Calculated properties

| crystal | symmetry | system | functional | remark | result | measured |
|---|---|---|---|---|---|---|
| PbHgSeTe | P6₃mc | nanosheet, layer count 2 | PBE+D3 | doubtful | IP 5.53 eV | - |
| Ga2PAs | C2 | Se substituting for P (site 3 of 3), 1 in 9 | DFT (PBEsol) | doubtful: it includes the strain energy of another functional's geometry | substitution energy 0.47 eV | - |
| thortveitite-type indium germanate(110) surface | C2/m | 10.6 Å slab | optB88-vdW | doubtful: it includes the strain energy of another functional's geometry | surface energy 1.01 J/m2 | - |
| Ta2O5 | Cmmm | Ge substituting for Ta, under +0.8% of biaxial strain in the (001) plane, 1 in 12 | optB88-vdW | doubtful: it includes the strain energy of another functional's geometry | substitution energy 6.82 eV | - |
| TiTaSi4 | F222 | (110) surface, 8.3 Å film | DFT (PBE) | doubtful: it includes the strain energy of another functional's geometry | surface energy 2.45 J/m2 | - |
| NiPtAs₄ | P2₁/c | Ge atom occupying an As lattice site (GeAs) (next to 1 As, 2 Ni and 1 Pt), substituted fraction x = 1/16 | DFT (PBEsol) | - | substitution energy 0.39 eV | - |
| In₂GaP₃ | P3m1 | neutral vacancy on the In sublattice (VIn) (site 2 of 2), supercell of 24 atoms | DFT (PBEsol) | - | average outward movement of the atoms coordinating the defect site -0.272 Å; max. displacement of host atoms 0.303 Å | - |
| theta-aluminum oxide | - | - | HSE06+D3(BJ) | - | calculated widest band gap in the vicinity of the Fermi level 6.273 eV; calculated gap between the highest occupied and lowest unoccupied levels 6.273 eV | band gap = 7.4 eV (θ) |
| CaH12O6Br2 | P321 | neutral Br interstitial, 42-atom cell | r2SCAN meta-GGA | - | calculated widest band gap in the vicinity of the Fermi level 3.345 eV; calculated gap between the highest occupied and lowest unoccupied levels 0.906 eV | - |
| MgO | Fm-3m | (110) surface, 6.0 Å film | HSE06@PBE | - | IP 6.05 eV | MgO (Fm-3m): ionisation energy = 6.7 eV (MIES) |
| Sn2GeSiO8 | P2/m | - | BLYP | doubtful: it includes the strain energy of another functional's geometry | enthalpy of mixing ΔH_mix from the P2/m end members Ge₃SiO₈ and Sn₃SiO₈ 23.79 meV/atom | - |
| SiSn(100) surface | Pmma | H-capped slab of thickness 16.6 Å | r2SCAN meta-GGA | - | IP 4.51 eV | - |
| cristobalite-type boron arsenate(100) surface | I-4 | 6.9 Å slab | PBE0@PBE | - | calculated Eg^dir 6.270 eV | - |
| KNi₂Se₂ | I4/mmm | neutral vacancy on the Ni sublattice (VNi), supercell of 25 atoms | r2SCAN meta-GGA | - | average outward movement of the atoms coordinating the defect site 0.032 Å; max. displacement of host atoms 0.066 Å | - |
| KMgScN2 | P-4m2 | Sb substituting for Mg, 1 in 8 | r2SCAN meta-GGA | doubtful | net spin magnetisation per cell 0.186 μ_B; maximum atom-resolved spin moment 0.005 μ_B | - |
| Mg₂Zn₅O₇ | R3m | Cu atom occupying a Zn lattice site (CuZn) (site 5 of 5), substituted fraction x = 1/15 | DFT (PBE) | - | substitution energy 2.53 eV | - |
| TaNbAsP | Pc | (010) surface, 14.3 Å film | DFT (PBEsol) | - | electron work function 4.22 eV | - |
| Cs₂FCl | R-3m | neutral vacancy on the Cs sublattice (VCs), -1.2% biaxial strain in the (0001) plane of the ordered structure, 28-atom supercell, referenced to the pure elements | r²SCAN+D4 | doubtful: it includes the strain energy of another functional's geometry | formation enthalpy 5.54 eV | - |
| silicon dioxide | P1 | As atom occupying an O lattice site (AsO) (site 3 of 8), substituted fraction x = 1/16 | DFT (PBE) | - | calculated widest band gap in the vicinity of the Fermi level 2.452 eV; calculated gap between the highest occupied and lowest unoccupied levels 1.234 eV | undoped SiO2 (amorphous, fused silica): band gap = 9.0 eV (298 K) |
| Hf₃S₅Se | Cm | nanosheet, layer count 1 | PBE+D3(BJ) | - | conduction band minimum below the vacuum level 5.10 eV | - |
| R-Nb2O5 | C2/m | (110) surface, 11.0 Å film | DFT (PBE) | - | conduction band minimum below the vacuum level 4.24 eV | Nb2O5 (phase not stated): electron affinity = 4.25 eV |
| TiMoPd2Si4 | P4/mmm | Cd substituting for Pd (next to 2 Pd, 8 Si and 4 Ti), 1 in 8 | DFT (PBE) | - | electronic DOS in a window of about ±0.4 eV centered on the Fermi energy 0.452 states/eV per atom | - |
| delafossite CuInO2 | R-3m | (11-20) surface, 10.1 Å film | r2SCAN meta-GGA | - | surface energy 1.07 J/m2 | - |
| HfZrSnSe₆ | P312 | nanosheet, layer count 3 | PBE+D3(BJ) | - | cleavage energy Ecl 0.41 J/m2 | - |